Formula; Symmetry; System; Theory; Remark; Result
HgF2; Fm-3m; holes; HSE06 with spin–orbit coupling; -; "thermopower at 300 K for a doping level of 1e+18 cm⁻³ 613 μV/K; thermopower at 300 K for a doping level of 1e+19 cm⁻³ 416 μV/K; thermopower at 300 K for a doping level of 1e+20 cm⁻³ 229 μV/K; thermopower at 300 K for a doping level of 1e+21 cm⁻³ 124 μV/K"
cotunnite-type CaH2; -; electrons; r2SCAN with spin–orbit coupling; -; "thermopower at 300 K for a doping level of 1e+18 cm⁻³ -580 μV/K; thermopower at 300 K for a doping level of 1e+19 cm⁻³ -383 μV/K; thermopower at 300 K for a doping level of 1e+20 cm⁻³ -195 μV/K; thermopower at 300 K for a doping level of 1e+21 cm⁻³ -61 μV/K"
Cu2InAlSe2S2; P1; holes; HSE06 with spin–orbit coupling; -; "thermopower at 300 K for a doping level of 1e+18 cm⁻³ 529 μV/K; thermopower at 300 K for a doping level of 1e+19 cm⁻³ 336 μV/K; thermopower at 300 K for a doping level of 1e+20 cm⁻³ 175 μV/K; thermopower at 300 K for a doping level of 1e+21 cm⁻³ 77 μV/K"
Li2O7W2; P-1; electrons; HSE06 with spin–orbit coupling; The electrons are so heavy that they may hop rather than move in bands, which the calculation assumes; "thermopower at 300 K for a doping level of 1e+18 cm⁻³ -692 μV/K; thermopower at 300 K for a doping level of 1e+19 cm⁻³ -494 μV/K; thermopower at 300 K for a doping level of 1e+20 cm⁻³ -298 μV/K; thermopower at 300 K for a doping level of 1e+21 cm⁻³ -119 μV/K"
Mg2N2Zn; C2/m; holes; r2SCAN with spin–orbit coupling; The undoped crystal's own electrons and holes change the coefficient by 10 μV/K or more up to 10¹⁹ per cm³ at 900 K, and the second set's often at heavier doping and lower temperature too. Those values hang on the gap, and on giving electrons and holes the same relaxation time. r2SCAN usually makes a gap too narrow. HSE06 gives these bands a gap of 1.71 eV; "thermopower at 300 K for a doping level of 1e+18 cm⁻³ 762 μV/K; thermopower at 300 K for a doping level of 1e+19 cm⁻³ 564 μV/K; thermopower at 300 K for a doping level of 1e+20 cm⁻³ 366 μV/K; thermopower at 300 K for a doping level of 1e+21 cm⁻³ 176 μV/K"
K2Pt(CN)6; P-31m; electrons; r2SCAN with spin–orbit coupling; The electrons are so heavy that they may hop rather than move in bands, which the calculation assumes; "thermopower at 300 K for a doping level of 1e+18 cm⁻³ -760 μV/K; thermopower at 300 K for a doping level of 1e+19 cm⁻³ -562 μV/K; thermopower at 300 K for a doping level of 1e+20 cm⁻³ -363 μV/K; thermopower at 300 K for a doping level of 1e+21 cm⁻³ -163 μV/K"
tetradymite-type Bi2SeTe2; -; electrons; HSE06 with spin–orbit coupling; -; "thermopower at 300 K for a doping level of 1e+18 cm⁻³ -324 μV/K; thermopower at 300 K for a doping level of 1e+19 cm⁻³ -148 μV/K; thermopower at 300 K for a doping level of 1e+20 cm⁻³ -47 μV/K"
AuBiK2; Cmcm; holes; HSE06 with spin–orbit coupling; -; "thermopower at 300 K for a doping level of 1e+18 cm⁻³ 614 μV/K; thermopower at 300 K for a doping level of 1e+19 cm⁻³ 416 μV/K; thermopower at 300 K for a doping level of 1e+20 cm⁻³ 219 μV/K; thermopower at 300 K for a doping level of 1e+21 cm⁻³ 66 μV/K"
Ga2Se4Sr; Cccm; electrons; r2SCAN with spin–orbit coupling; -; "thermopower at 300 K for a doping level of 1e+18 cm⁻³ -364 μV/K; thermopower at 300 K for a doping level of 1e+19 cm⁻³ -177 μV/K; thermopower at 300 K for a doping level of 1e+20 cm⁻³ -54 μV/K"
Ga4SiO8; C2/m; electrons; r2SCAN with spin–orbit coupling; -; "thermopower at 300 K for a doping level of 1e+18 cm⁻³ -348 μV/K; thermopower at 300 K for a doping level of 1e+19 cm⁻³ -164 μV/K; thermopower at 300 K for a doping level of 1e+20 cm⁻³ -46 μV/K"
AsCuIn2Te2; I-4m2; electrons; HSE06 with spin–orbit coupling; -; "thermopower at 300 K for a doping level of 1e+18 cm⁻³ -137 μV/K; thermopower at 300 K for a doping level of 1e+19 cm⁻³ -46 μV/K"
Cs2SnI6; Fm-3m; electrons; HSE06 with spin–orbit coupling; -; "thermopower at 300 K for a doping level of 1e+18 cm⁻³ -324 μV/K; thermopower at 300 K for a doping level of 1e+19 cm⁻³ -145 μV/K; thermopower at 300 K for a doping level of 1e+20 cm⁻³ -42 μV/K"
GeO; Pbcm; electrons; r2SCAN with spin–orbit coupling; -; "thermopower at 300 K for a doping level of 1e+18 cm⁻³ -530 μV/K; thermopower at 300 K for a doping level of 1e+19 cm⁻³ -333 μV/K; thermopower at 300 K for a doping level of 1e+20 cm⁻³ -152 μV/K; thermopower at 300 K for a doping level of 1e+21 cm⁻³ -47 μV/K"
RbBF4; Pnma; electrons; HSE06 with spin–orbit coupling; -; "thermopower at 300 K for a doping level of 1e+18 cm⁻³ -421 μV/K; thermopower at 300 K for a doping level of 1e+19 cm⁻³ -229 μV/K; thermopower at 300 K for a doping level of 1e+20 cm⁻³ -76 μV/K"
Bi5CuS8; C2; holes; r2SCAN with spin–orbit coupling; The undoped crystal's own electrons and holes change the coefficient by 10 μV/K or more up to 10²⁰ per cm³ at 300 K, up to 10²⁰ at 600 K and up to 10²¹ at 900 K, and the second set's often at heavier doping and lower temperature too. Those values, of which some even have their sign reversed, hang on the overlap, and on giving electrons and holes the same relaxation time. r2SCAN can close a real gap. HSE06 gives these bands a gap of 0.32 eV; "thermopower at 300 K for a doping level of 1e+18 cm⁻³ -20 μV/K; thermopower at 300 K for a doping level of 1e+19 cm⁻³ 11 μV/K; thermopower at 300 K for a doping level of 1e+20 cm⁻³ 121 μV/K; thermopower at 300 K for a doping level of 1e+21 cm⁻³ 39 μV/K"
C9H6O7Sr; P-1; holes; r2SCAN with spin–orbit coupling; The holes are so heavy that they may hop rather than move in bands, which the calculation assumes; "thermopower at 300 K for a doping level of 1e+18 cm⁻³ 686 μV/K; thermopower at 300 K for a doping level of 1e+19 cm⁻³ 487 μV/K; thermopower at 300 K for a doping level of 1e+20 cm⁻³ 291 μV/K; thermopower at 300 K for a doping level of 1e+21 cm⁻³ 107 μV/K"
As3Ga5S3; Pmm2; holes; r2SCAN with spin–orbit coupling; -; "thermopower at 300 K for a doping level of 1e+18 cm⁻³ 442 μV/K; thermopower at 300 K for a doping level of 1e+19 cm⁻³ 244 μV/K; thermopower at 300 K for a doping level of 1e+20 cm⁻³ 64 μV/K; thermopower at 300 K for a doping level of 1e+21 cm⁻³ 31 μV/K"
BaLaMgO6Sb; F-43m; holes; HSE06 with spin–orbit coupling; -; "thermopower at 300 K for a doping level of 1e+18 cm⁻³ 723 μV/K; thermopower at 300 K for a doping level of 1e+19 cm⁻³ 525 μV/K; thermopower at 300 K for a doping level of 1e+20 cm⁻³ 329 μV/K; thermopower at 300 K for a doping level of 1e+21 cm⁻³ 147 μV/K"
elpasolite Cs2NaYF6; Fm-3m; holes; HSE06 with spin–orbit coupling; The holes are so heavy that they may hop rather than move in bands, which the calculation assumes; "thermopower at 300 K for a doping level of 1e+18 cm⁻³ 798 μV/K; thermopower at 300 K for a doping level of 1e+19 cm⁻³ 600 μV/K; thermopower at 300 K for a doping level of 1e+20 cm⁻³ 403 μV/K; thermopower at 300 K for a doping level of 1e+21 cm⁻³ 221 μV/K"
MgInGaSe4; I-4; holes; HSE06 with spin–orbit coupling; -; "thermopower at 300 K for a doping level of 1e+18 cm⁻³ 590 μV/K; thermopower at 300 K for a doping level of 1e+19 cm⁻³ 393 μV/K; thermopower at 300 K for a doping level of 1e+20 cm⁻³ 206 μV/K; thermopower at 300 K for a doping level of 1e+21 cm⁻³ 72 μV/K"
BiFO6Ta2; Imma; holes; r2SCAN with spin–orbit coupling; -; "thermopower at 300 K for a doping level of 1e+18 cm⁻³ 764 μV/K; thermopower at 300 K for a doping level of 1e+19 cm⁻³ 566 μV/K; thermopower at 300 K for a doping level of 1e+20 cm⁻³ 369 μV/K; thermopower at 300 K for a doping level of 1e+21 cm⁻³ 177 μV/K"
SbO2F; Cc; electrons; r2SCAN with spin–orbit coupling; -; "thermopower at 300 K for a doping level of 1e+18 cm⁻³ -400 μV/K; thermopower at 300 K for a doping level of 1e+19 cm⁻³ -209 μV/K; thermopower at 300 K for a doping level of 1e+20 cm⁻³ -67 μV/K"
CdGaON; Pca21; electrons; HSE06 with spin–orbit coupling; -; "thermopower at 300 K for a doping level of 1e+18 cm⁻³ -282 μV/K; thermopower at 300 K for a doping level of 1e+19 cm⁻³ -113 μV/K; thermopower at 300 K for a doping level of 1e+20 cm⁻³ -31 μV/K"
B2Ir5Mg2Ti; P4/mbm; holes; r2SCAN with spin–orbit coupling; The undoped crystal's own electrons and holes change the coefficient by 10 μV/K or more up to 10²¹ per cm³ at 300 K, up to 10²¹ at 600 K and up to 10²¹ at 900 K, and the second set's often at heavier doping and lower temperature too. Those values hang on the overlap, and on giving electrons and holes the same relaxation time. r2SCAN can close a real gap; "thermopower at 300 K for a doping level of 1e+18 cm⁻³ 6 μV/K; thermopower at 300 K for a doping level of 1e+19 cm⁻³ 6 μV/K; thermopower at 300 K for a doping level of 1e+20 cm⁻³ 6 μV/K; thermopower at 300 K for a doping level of 1e+21 cm⁻³ 5 μV/K"
F2In; C2/c; electrons; r2SCAN with spin–orbit coupling; -; "thermopower at 300 K for a doping level of 1e+18 cm⁻³ -413 μV/K; thermopower at 300 K for a doping level of 1e+19 cm⁻³ -222 μV/K; thermopower at 300 K for a doping level of 1e+20 cm⁻³ -73 μV/K"
N2ScY; R-3m; electrons; r2SCAN with spin–orbit coupling; The undoped crystal's own electrons and holes change the coefficient by 10 μV/K or more up to 10¹⁸ per cm³ at 600 K and up to 10¹⁹ at 900 K, and the second set's often at heavier doping and lower temperature too. Those values hang on the gap, and on giving electrons and holes the same relaxation time. r2SCAN usually makes a gap too narrow. HSE06 gives these bands a gap of 0.94 eV; "thermopower at 300 K for a doping level of 1e+18 cm⁻³ -444 μV/K; thermopower at 300 K for a doping level of 1e+19 cm⁻³ -250 μV/K; thermopower at 300 K for a doping level of 1e+20 cm⁻³ -91 μV/K; thermopower at 300 K for a doping level of 1e+21 cm⁻³ -23 μV/K"
BGaO4Pb; Pnma; holes; r2SCAN with spin–orbit coupling; -; "thermopower at 300 K for a doping level of 1e+18 cm⁻³ 631 μV/K; thermopower at 300 K for a doping level of 1e+19 cm⁻³ 433 μV/K; thermopower at 300 K for a doping level of 1e+20 cm⁻³ 237 μV/K; thermopower at 300 K for a doping level of 1e+21 cm⁻³ 67 μV/K"
O4PbZr; I41/a; holes; HSE06 with spin–orbit coupling; -; "thermopower at 300 K for a doping level of 1e+18 cm⁻³ 648 μV/K; thermopower at 300 K for a doping level of 1e+19 cm⁻³ 450 μV/K; thermopower at 300 K for a doping level of 1e+20 cm⁻³ 256 μV/K; thermopower at 300 K for a doping level of 1e+21 cm⁻³ 95 μV/K"
B6Ba2CdO12; R-3; electrons; r2SCAN with spin–orbit coupling; -; "thermopower at 300 K for a doping level of 1e+18 cm⁻³ -419 μV/K; thermopower at 300 K for a doping level of 1e+19 cm⁻³ -227 μV/K; thermopower at 300 K for a doping level of 1e+20 cm⁻³ -77 μV/K"
BaBi2MgSr; Cmc21; holes; HSE06 with spin–orbit coupling; -; "thermopower at 300 K for a doping level of 1e+18 cm⁻³ 307 μV/K; thermopower at 300 K for a doping level of 1e+19 cm⁻³ 142 μV/K; thermopower at 300 K for a doping level of 1e+20 cm⁻³ 62 μV/K"
Cu2InO4Sc; P-3m1; holes; HSE06 with spin–orbit coupling; -; "thermopower at 300 K for a doping level of 1e+18 cm⁻³ 776 μV/K; thermopower at 300 K for a doping level of 1e+19 cm⁻³ 577 μV/K; thermopower at 300 K for a doping level of 1e+20 cm⁻³ 379 μV/K; thermopower at 300 K for a doping level of 1e+21 cm⁻³ 184 μV/K"
C3KN3O4; C2/m; electrons; HSE06 with spin–orbit coupling; -; "thermopower at 300 K for a doping level of 1e+18 cm⁻³ -567 μV/K; thermopower at 300 K for a doping level of 1e+19 cm⁻³ -370 μV/K; thermopower at 300 K for a doping level of 1e+20 cm⁻³ -184 μV/K; thermopower at 300 K for a doping level of 1e+21 cm⁻³ -58 μV/K"